{"formula": "La2AgGaS5", "sg": "Cmc21", "case": "at 300 K", "xc": "r2SCAN", "cubic forces at classical thermal displacements percent of harmonic": 19, "four phonon percent of heat carrying phonons scattering": 18, "tunnelling percent of conductivity": 22}
{"formula": "Li2GeF6", "sg": "No. 136", "case": "T/K = 300", "xc": "r2SCAN", "cubic forces at classical thermal displacements percent of harmonic": 17, "four phonon percent of heat carrying phonons scattering": 12, "tunnelling percent of conductivity": 14}
{"formula": "InGaO3", "sg": "R-3", "case": "at 600 K", "xc": "r2SCAN", "cubic forces at classical thermal displacements percent of harmonic": 20, "four phonon percent of heat carrying phonons scattering": 9, "tunnelling percent of conductivity": 11}
{"formula": "Y2CuB4O10", "sg": "No. 14", "case": "T/K = 300", "xc": "r2SCAN", "cubic forces at classical thermal displacements percent of harmonic": 11, "four phonon percent of heat carrying phonons scattering": 4, "tunnelling percent of conductivity": 7}
{"formula": "MgGa2S4", "sg": "No. 166", "case": "T/K = 300", "xc": "r²SCAN+rVV10", "cubic forces at classical thermal displacements percent of harmonic": 17, "four phonon percent of heat carrying phonons scattering": 8, "tunnelling percent of conductivity": 1}
{"formula": "KGa3", "sg": "I-4m2", "case": "at 600 K", "xc": "r2SCAN", "cubic forces at classical thermal displacements percent of harmonic": 30, "four phonon percent of heat carrying phonons scattering": 14, "tunnelling percent of conductivity": 30}
{"formula": "Sr6TeSe5", "sg": "No. 12", "case": "T/K = 600", "xc": "r²SCAN+rVV10", "cubic forces at classical thermal displacements percent of harmonic": 27, "four phonon percent of heat carrying phonons scattering": 19}
{"formula": "Sc4GeTe4", "sg": "No. 12", "case": "T/K = 300", "xc": "r²SCAN+rVV10", "cubic forces at classical thermal displacements percent of harmonic": 18, "four phonon percent of heat carrying phonons scattering": 5, "tunnelling percent of conductivity": 2}
{"formula": "SrV2O(PO4)2", "sg": "No. 62", "case": "T/K = 300", "xc": "r²SCAN+U", "cubic forces at classical thermal displacements percent of harmonic": 14, "four phonon percent of heat carrying phonons scattering": 22, "tunnelling percent of conductivity": 40}
{"formula": "Ca5Sn2P6", "sg": "No. 55", "case": "T/K = 600", "xc": "r2SCAN", "cubic forces at classical thermal displacements percent of harmonic": 27, "four phonon percent of heat carrying phonons scattering": 12, "tunnelling percent of conductivity": 25}
{"formula": "CaMnGe", "sg": "No. 129", "case": "T/K = 300", "xc": "r2SCAN", "cubic forces at classical thermal displacements percent of harmonic": 18, "four phonon percent of heat carrying phonons scattering": 9, "tunnelling percent of conductivity": 1}
{"formula": "Ba2SnO2Se2", "sg": "No. 139", "case": "T/K = 300", "xc": "r2SCAN", "cubic forces at classical thermal displacements percent of harmonic": 19, "four phonon percent of heat carrying phonons scattering": 9, "tunnelling percent of conductivity": 6}